crystal & space group & theory & result \\
\hline
Os2NBr8 & C2/m & r2SCAN+rVV10 shifted to the HSE06 gap & b-axis refractive index at 589 nm 0.92; refractive index at 3° from [001] at a wavelength of 589 nm 1.99; n(589 nm) nearly ⊥ bc 3.14 \\
YTiSi2O7 & C2 & r2SCAN+U shifted to the HSE06 gap & n(589 nm, E ⊥ ab) 1.76; b-axis refractive index at 589 nm 1.79; RI at 589 nm (along a) 1.82 \\
BaAg2ZrBr8 & P-1 & r2SCAN+rVV10 shifted to the HSE06 gap & index of refraction at 16° to the b-axis for a wavelength of 589 nm 2.07; refractive index at 15° from [001] at a wavelength of 589 nm 2.11; refractive index at 589 nm in a direction 25° from the a axis 2.19 \\
C7H13Cl2Mo2NO6 & P-1 & r2SCAN+rVV10 shifted to the HSE06 gap & n(589 nm, E nearly ⊥ ac) 1.76; refractive index at 589 nm in a direction 32° from the a axis 1.94; refractive index at 53° from [001] at a wavelength of 589 nm 2.12 \\
Tl5ScS4 & C2/m & r2SCAN+rVV10 shifted to the HSE06 gap & refractive index at 589 nm in a direction 17° from the a axis 3.69; b-axis refractive index at 589 nm 3.98; refractive index at 35° from [001] at a wavelength of 589 nm 4.35 \\
Zr2RuPdSb2 & I-42d & r2SCAN shifted to the HSE06 gap & ordinary refractive index at 589 nm 5.43; real part of the refractive index for E ∥ c at 589 nm 5.59 \\
NaCa3IrO6 & R-3c & r2SCAN shifted to the HSE06 gap & ordinary refractive index at 589 nm 1.70; real part of the refractive index for E ∥ c at 589 nm 1.41 \\
Li2AcBS4 & I-42m & r2SCAN shifted to the HSE06 gap & ordinary refractive index at 589 nm 2.36; real part of the refractive index for E ∥ c at 589 nm 2.39 \\